Calculated properties

Crystal  Symmetry  Case  Theory  Remark  Result
CoPdSi  No. 216  -  PET-OMat-S (machine-learned potential)  -  lowest zone-center optical phonon frequency (negative if imaginary) 229.0 cm-1
HfSi2N4  No. 9  -  DFT-PBEsol  -  calculated band gap Eg 1.86 eV
AlBP2  Pmma  -  PW91  -  electronic DOS in a window of about ±0.2 eV centered on the Fermi energy 0.035 states/eV per atom
GaBP2  No. 160  -2% equibiaxial strain in (0001)  DFT-PBE  without LO-TO splitting  highest optical phonon frequency at Γ 714 cm-1
NbAl2  No. 191  -  revPBE  -  atomic volume 16.5 Å³/atom
In3P2As  P3m1  P3m1 order with 17% unlike pairs  PBE0@PBE  -  calculated band gap Eg 1.67 eV
BiSbSeTe2  -  sheet, +1.5% uniaxial strain in its plane, at right angles to a shortest lattice vector  DFT-PBEsol  doubtful  directionally averaged hole effective mass (harmonic mean) 0.476 m_e
Ba3Sn2TiO9  P4/mmm  +1.6% biaxial strain in the (100) plane, other dimensions held  rigid-ion Morse (force field)  -  strain energy per atom 7.493 meV per atom; average in-plane stress (σxx + σyy)/2 (tensile > 0) 5.260 GPa